| compound | functional | remark | result | experiment |
|---|---|---|---|---|
| Pd in contact with α-Ga2O3(0001) | r²SCAN with HSE06 band edges | this method failed its lab check | n-type SBH 1.93 eV; p-type SBH 2.69 eV | Pd on Ga2O3 (β): Schottky barrier for electrons 1.27 eV (single crystal, (010) face, 300 K, internal photoemission) |
| Al0.5Mg0.5O0.91N0.23/1L WS2 | dielectric-dependent PBE0 | a learned potential made the glass; this method failed its lab check | calculated insulator bandgap E_g 5.023 eV | - |
| Cu(001) on top of TaN-terminated ε-TaN-type TaN(11−21) | r²SCAN+rVV10 | - | work of interfacial separation per unit area 2.59 J/m^2; work of adhesion (limited to the metal's work of cohesion) 2.59 J/m^2; equilibrium contact angle 74 deg; interfacial distance 1.96 Å | - |
| tetragonal Ta2Se(001) on top of hexagonal CaIn2P2(0001) | r²SCAN+rVV10 with HSE06 band edges | this method failed a lab check: a barrier's change between two metals on one substrate | n-type SBH 0.99 eV; p-type SBH 0.15 eV | - |
| MoSe2/In2Se3-down heterobilayer | r²SCAN+rVV10 with HSE06 band edges | - | CBO (MoSe2 relative to In2Se3-down) 0.167 eV | - |
| phosphorene/Mo0.5W0.5Se2 heterobilayer | HSE06 with r²SCAN's spin-orbit shift | - | calculated energy gap of Mo0.5W0.5Se2 1.759 eV; calculated energy gap of phosphorene 1.554 eV | - |
| GaAs/Al0.3125Ga0.6875As0.8125P0.1875 heterostructure (substrate: GaAs(110)) | HSE06 + spin-orbit coupling | - | CBO (Al0.3125Ga0.6875As0.8125P0.1875 relative to GaAs) 0.287 eV; VBO (GaAs relative to Al0.3125Ga0.6875As0.8125P0.1875) 0.245 eV; calculated energy gap of GaAs 1.304 eV; calculated energy gap of Al0.3125Ga0.6875As0.8125P0.1875 1.836 eV | - |
| hexagonal Sc5Si3(10-10)/tetragonal CuAlS2(101) interface | r²SCAN+rVV10 | this method failed a lab check: work of separation | interface separation energy 2.13 J/m^2 | - |